Calculated properties

When AgRhSe2 [R-3m, no. 166] is calculated with r²SCAN + SOC (remark: The undoped crystal's own electrons and holes change the coefficient by 10 μV/K or more up to 10¹⁸ per cm³ at 300 K, up to 10²⁰ at 600 K and up to 10²⁰ at 900 K, and the second set's often at heavier doping and lower temperature too. Those values, of which some even have their sign reversed, hang on the gap, and on giving electrons and holes the same relaxation time. r2SCAN usually makes a gap too narrow. HSE06 gives these bands a gap of 0.70 eV), the intrinsic Seebeck coefficient along the a axis at room temperature is -565 μV/K, the intrinsic Seebeck coefficient along the a axis at 600 K is -317 μV/K, the intrinsic Seebeck coefficient along the a axis at 900 K is -237 μV/K, the S_c (undoped, 300 K) is -383 μV/K, the S_c (undoped, 600 K) is -253 μV/K and the S_c (undoped, 900 K) is -218 μV/K.